[rev-vdW-DF2] BNB_ads on molybdenum (321): d(B_ads–Mo_surf), shortest = 2.19 Å, d(N_ads–Mo_surf), shortest = 2.17 Å, longest B-N bond length in the adsorbate = 1.50 Å
[r2SCAN meta-GGA] GaN, Li_{Ga}–Hᵢ, charge -1, C3v symmetry, atom: the defect's Li, with 1 H, 3 N and 3 Ga as neighbours: Einstein frequency along the stiffest axis (all other atoms fixed) = 580 cm^-1, ν̃_E (intermediate-stiffness axis, all other atoms fixed) = 574 cm^-1, Einstein wavenumber along the softest principal axis (all other atoms fixed) = 388 cm^-1
[ωB97M-V//ωB97X-D3(BJ)] gas-phase ion-pair formation e⁻ + GaMe2(GeH3) → GaMe2⁺ + GeH3⁻ + e⁻ (remark: not checked against measurements): 0 K thermochemical threshold energy = 7.10 eV
[DD-PBE0 on HSE06 geometries] Si, Ga_{Si}–Feᵢ, charge 0, spin 3/2, about C3v symmetry, nucleus: Fe with 9 Si at 2.44 to 2.80 Å and 1 Ga at 2.49 Å, part of the defect and with the most spin (remark: transition-metal guests' couplings missed their lab check; the orbital term is left out, and may be large): ⁵⁷Fe isotropic HFC constant = -12.9 MHz, iron-57 axial hyperfine constant (A∥ − A_iso)/2 = 3.20 MHz
[ωB97M-V//ωB97X-D3(BJ)] gas-phase dissociation MgCp(NCO)⁺ → MgCp + NCO⁺ (remark: not checked against measurements): energy of dissociation at 0 K = 7.71 eV
[r2SCAN + a Boltzmann size-effect model] L12 ZrAl₃ in No. 221, single-crystalline, (110) top surface, I ∥ [001], specularity parameter p = 0 at all surfaces (remark: not checked against measurements; its bulk resistivity comes from a calculation that missed its lab check): thin-film resistivity at 295 K and 5 nm thickness = 19.5 μΩ-cm, thin-film resistivity at 295 K and 10 nm thickness = 14.7 μΩ-cm, thin-film resistivity at 295 K and 20 nm thickness = 12.2 μΩ-cm
[PBEsol on HSE06 geometries] A-La₂O₃, point defect Al_{La}, charge +1, spin 1/2, about Cs symmetry, nucleus: O with 5 La at 2.67 to 2.80 Å and 4 O at 2.96 to 3.01 Å, with the most spin: ¹⁷O isotropic hyperfine coupling constant = -21.4 MHz, anisotropic ¹⁷O hyperfine coupling constant b (A∥ = a + 2b) = -81.7 MHz, ¹⁷O quadrupolar coupling constant CQ = -9.50 MHz, spin-up minus spin-down electron count in the atom's Voronoi cell = 0.582 electrons
[r2SCAN+rVV10] AlCl₃ on the 0.5 ML threefold-O (2×1) precovered W(110) surface, coverage 0.88 per nm², reacted: split into AlCl2 (on O) and Cl (on W), 1 Al-Cl bond opened (remark: not checked against measurements; counts from the monomer, though the vapour can be largely dimers; other products may be lower): reactive adsorption energy from the gas (negative if exothermic) = -2.56 eV
[r2SCAN with semicore states] a-InGaZnO (In:Ga:Zn = 3:1:2), In atom (bonded to 6 O at 2.06 to 2.32 Å), melt-quench model no. 7, without defects (remark: such values missed their lab check, which had only other elements; a learned potential made the glass; the sign means little, as η is near 1): ¹¹⁵In quadrupolar coupling constant C_Q = -235 MHz
[LAK on r2SCAN geometries] InGaZnO₄ (amorphous, quench rate = 3 K/ps), O atom (bonded to 2 In and 1 Ga; to 2 In and 2 Ga without the defect; 3.22 Å from the defect) at an O vacancy (charge 0; the missing O was bonded to 1 In, 1 Ga and 2 Zn; nearest metals Zn at 1.4 Å, Zn at 1.7 Å, In at 2.3 Å, Ga at 2.7 Å and Ga at 3.1 Å) (remark: such values missed their lab check; a learned potential made the glass; includes a lasting rearrangement of the glass): ¹⁷O QCC (C_Q) = 2.54 MHz
[harmonic transition-state theory on r2SCAN+rVV10//rev-vdW-DF2] step in which adsorbed CH₂C(O)NC and adsorbed O react to give adsorbed CHC(O)NC and adsorbed OH on Ru(10-15) (remark: the same calculation in rev-vdW-DF2 missed its lab check on barriers): log10 of the forward rate constant in s⁻¹ at 200 °C, per site at unit coverages = -2.8, log10 of the forward rate constant in s⁻¹ at 300 °C, per site at unit coverages = 0.0, log10 of the forward rate constant in s⁻¹ at 400 °C, per site at unit coverages = 1.9, log10 of the reverse rate constant in s⁻¹ at 300 °C, per site at unit coverages = 4.3
[HSE06 hybrid DFT] InP, point defect Inᵢ, charge +2, spin 1/2, about Td symmetry, nucleus: In with 4 P at 2.62 Å and 6 In at 3.14 Å, part of the defect and with the most spin (remark: the isotropic part lacks core polarization): smallest-magnitude principal component of the indium-115 hyperfine interaction = 6933 MHz, indium-115 hyperfine tensor eigenvalue with the second-largest absolute value = 6933 MHz, largest-magnitude principal value of the ¹¹⁵In hyperfine tensor = 6933 MHz